| compound | system | theory | remark | onset energy of the oxygen K-edge NEXAFS spectrum at the 0.25 Mb level [eV] | center of mass of the O K-edge XAS spectrum between 528 and 548 eV [eV] | position of the only O K-edge absorption peak [eV] |
|---|---|---|---|---|---|---|
| InGaZnO4 quenched into the amorphous state at 3 K ps⁻¹ | mean spectrum of 8 random O atoms, non-defective cell, melt-quench realization 1, spectrum broadened by 1 eV, photon energies calibrated using the experimental ZnO peak | r2SCAN with a full core hole | such values missed their lab check; a learned potential made the glass | 532.14 | 538.50 | 534.3 |